With PBEsol+D3(BJ), we obtain for monoclinic Al₂In₂Te₃S₃ in Cm, no. 8 a CBM effective mass of 0.58 mₑ. Calculations on rhombohedral HfZnO₃ in R3c, no. 161 with mTASK yield a CBM effective mass of 0.44 mₑ. With LDA, we obtain for PbZnSSe in P63mc a CBM effective mass of 0.75 mₑ. Calculations on monoclinic SnHfGe₂O₈ in P2/m, no. 10 with HLE16 yield a CBM effective mass of 0.32 mₑ. With GGA-PBEsol, we obtain for tetragonal RbCsGeBr₂Cl₂ in I4mm, no. 107 a CBM effective mass of 0.17 mₑ. Calculations on monoclinic In₃Na₃Se₂S₄ in C2/m, no. 12 with r²SCAN (remark: doubtful) yield a CBM effective mass of 0.19 mₑ. With r²SCAN, we obtain for Mg4SiGeO8 in F-43m a CBM effective mass of 0.38 mₑ. Calculations on monoclinic AuMgCsSe₂ in P2/c, no. 13 with r²SCAN yield a CBM effective mass of 0.42 mₑ. With GGA-PBEsol, we obtain for monoclinic MgH₄O₂I₂ in C2/m, no. 12 a CBM effective mass of 0.32 mₑ. With r²SCAN, we obtain for trigonal V₂TiSrO₈ in P3̄m1, no. 164 a CBM effective mass of 1.09 mₑ. Calculations on Pb4Te2BrCl3 in Cm with MS-B86bl yield a CBM effective mass of 0.25 mₑ. With r2SCAN+D3(BJ), we obtain for SrTeSO6 in R3 a CBM effective mass of 1.09 mₑ. With GGA-PBEsol, we obtain for cubic IrPTe in P2₁3, no. 198 a CBM effective mass of 0.58 mₑ. With GGA-PBEsol, we obtain for tetragonal IrKRb₂Cl₆ in I4/m, no. 87 a CBM effective mass of 0.94 mₑ. With AM05, we obtain for monoclinic SnCaCu₂SSe₃ in Cm, no. 8 a CBM effective mass of 0.13 mₑ. With LDA, we obtain for rhombohedral Ga₄CaP₄S in R3m, no. 160 a CBM effective mass of 0.11 mₑ. Calculations on tetragonal Ca₄AsS₂Cl in I4/mmm, no. 139 with mTASK yield a CBM effective mass of 0.45 mₑ. With GGA-PBEsol, we obtain for triclinic Cu₂TlKBrCl₃ in P1, no. 1 a CBM effective mass of 3.04 mₑ. With GGA-PBEsol, we obtain for cubic PbSr₃S₄ in Pm3̄m, no. 221 a CBM effective mass of 0.18 mₑ. With MVS, we obtain for orthorhombic NbLuO₄ in Pban, no. 50 a CBM effective mass of 3.79 mₑ. Calculations on CsRbCaBr4 in I4mm with r²SCAN yield a CBM effective mass of 0.39 mₑ. Calculations on orthorhombic Cs₂SeS₂ in Cmc2₁, no. 36 with GGA-PBEsol yield a CBM effective mass of 0.57 mₑ. With GGA-PBEsol, we obtain for Na2PbHgCl6 in R3 a CBM effective mass of 0.87 mₑ. Calculations on Sc2PbSnO6 in R3 with optB88-vdW yield a CBM effective mass of 0.83 mₑ. Calculations on Pb3ZnSe4 in P4/mmm with r²SCAN (remark: doubtful: the gap is so narrow that the bands may be inverted) yield a CBM effective mass of 0.36 mₑ. With vdW-DF-C09, we obtain for rhombohedral SnGeSTe in R3m, no. 160 (remark: doubtful: the gap is so narrow that the bands may be inverted) a CBM effective mass of 0.11 mₑ. Calculations on monoclinic GaBAsSb in Cc, no. 9 with LAK yield a CBM effective mass of 0.28 mₑ. With r2SCAN+D4, we obtain for tetragonal Ag₂KPSe₄ in I4̄2m, no. 121 a CBM effective mass of 0.19 mₑ. Calculations on monoclinic GaAg₂BSe₂S₂ in C2, no. 5 with r2SCAN+D3(BJ) yield a CBM effective mass of 0.18 mₑ. Calculations on trigonal HgCd₃Mg₂Se₆ in P3m1, no. 156 with GGA-PBEsol yield a CBM effective mass of 0.06 mₑ. Calculations on rhombohedral BiScS₃ in R3c, no. 161 with GLLB-SC yield a CBM effective mass of 0.76 mₑ. Calculations on tetragonal Mg₄S₂SeTe in P4mm, no. 99 with r²SCAN yield a CBM effective mass of 0.34 mₑ.